crystal; symmetry; case; functional; N(E) within ~0.2 eV of EF [states/eV per atom]
NbV3; P4/nmm; -; MS1; 1.502
Sc3GeN; Pm-3m; at 12 GPa; r2SCAN+SOC; 0.503